Sc4Co4Ge7 [I4/mmm] | DFT-r2SCAN | number of 3d electrons per scandium atom in filled states: 2.0 | centroid of the occupied Sc 3d PDOS (E_F = 0): -2.05 eV | number of 3d electrons per cobalt atom in filled states: 8.0 | centroid of the occupied Co 3d PDOS (E_F = 0): -1.92 eV | number of 4s electrons per germanium atom in filled states: 1.4 | centroid of the occupied Ge 4s PDOS (E_F = 0): -8.98 eV